Computed values

formula; symmetry; case; method; remark; result
RaCrS2; P4/nmm; -; HSE; doubtful; calculated E_g 0.86 eV
Nb-In compound Nb₃In; Pm3̄n, #223; -2% biaxial strain in the (001) plane; LDA; -; N(E) within ~0.2 eV of E_F 1.471 states/eV per atom
LiBSe₂; I4̄2d, #122; -0.5% uniaxial strain along [001]; HSE; -; mean transverse normal strain 0.185 %
YbMnIn5; P4/mmm; -; r2SCAN+SOC; 4f moments left out; "N(E) within ~0.2 eV of E_F 0.374 states/eV per atom; highest spin magnetic moment among all atomic sites 3.740 Bohr magnetons; maximum absolute m_orb over all atomic sites 0.004 Bohr magnetons"
Mg₄PbS₃Se₂; Imm2, #44; -; r²SCAN; -; E_f -1.33 eV/atom
GaBi₃S₃Te₃; Pm, #6; on the lattice of Bi3SbS3Te3; rev-vdW-DF2; -; calculated E_g 0.34 eV
ScGa2BN4; R3m; on the lattice of ScAl2BN4; r²SCAN; -; calculated minimum vertical band gap 2.890 eV
TaTl₂SCl₅; I4mm, #107; -; LDA; doubtful: it includes the strain energy of another functional's geometry; E_f -1.23 eV/atom
Au-Ag compound Au₇Ag₂; P3̄1m, #162; -; HSE; -; average volume per atom 17.5 Å3/atom
thallium manganese tin fluoride Tl₄MnSnF₁₂; R3̄m, #166; at 2 GPa; GGA-PBEsol; -; average volume per atom 16.0 Å3/atom
Al₃Se₂S; C2/c, #15; -; r²SCAN; -; E_f -0.46 eV/atom
ordered InAs₀.₃₇₅Sb₀.₆₂₅; R3m, #160; -; GGA-PBEsol; -; average volume per atom 32.2 Å3/atom
cobalt scandium oxide CoSc₂O; R3̄m, #166; -1% uniaxial strain along [0001]; HSEsol; -; "N(E) within ~0.2 eV of E_F 0.439 states/eV per atom; average band velocity magnitude at E_F 4.700 10⁵ m/s; strain energy 1.001 meV atom⁻¹; uniaxial stress (+ tensile, − compressive) -2.216 GPa"
Cd4Hg3Se3Te4; R3m; -; GGA-PBEsol; -; E_f -0.33 eV/atom
Cs2GeCl3Br; I4mm; -; r2SCAN+D3(BJ); -; CBM effective mass 0.26 m_0
RhMnAsO; Pmmn, #59; spins up-up-down-down; HSE; -; highest spin magnetic moment among all atomic sites 4.288 Bohr magnetons